{"compound": "MgNb2Ru3", "space_group": "P4/mmm", "method": "mBEEF", "enthalpy of formation [eV atom⁻¹]": -0.40}
{"compound": "Hf2Ru3Ni", "space_group": "R-3m", "method": "DFT (LDA)", "enthalpy of formation [eV atom⁻¹]": -0.39}